{"compound": "CoAl film grown by thermal ALD from successive Co(CH2CHCH2)(CO)3, AlI3 and H2 exposures, in that order, on Al/Co-terminated CoAl(110)", "system": "doses: 10 Pa for 2 s then 100 Pa for 10 s then 100 Pa for 10 s, with 5 s purges", "method": "a mean-field microkinetic model on rev-vdW-DF2 (worse than guessing on published processes)", "remark": "this model missed its lab check; growth from the precursor alone may be false; the model has no sink for the precursor's carbon, so any that stays limits growth; by-products leave only because the model's crowding weakens their binding; self-limited growth, off the film's composition, with solid Al2O3 favoured; not yet steady", "net GPC (Al, 100 °C) [atoms/nm²]": 0.00, "net GPC (Co, 100 °C) [atoms/nm²]": 0.19}
{"compound": "thermal ALD of NiAl on Al/Ni-terminated NiAl(110) from Ni(tmeda)Cl2, then AlH3(N(CH3)3)", "system": "doses: 10 Pa for 2 s then 100 Pa for 10 s, with 5 s purges, tmeda: tetramethylethylenediamine", "method": "a mean-field microkinetic model on optB88-vdW//rev-vdW-DF2 (worse than guessing on published processes)", "remark": "this model missed its lab check; the model has no sink for the precursor's carbon, so any that stays limits growth; the cycles deposit an excess of the co-reactant's metal, off the film's composition, with solid AlN favoured; the co-reactant alone keeps depositing its own metal", "net GPC (Al, 300 °C) [atoms/nm²]": 1.2e+07, "net GPC (Ni, 300 °C) [atoms/nm²]": 0.41}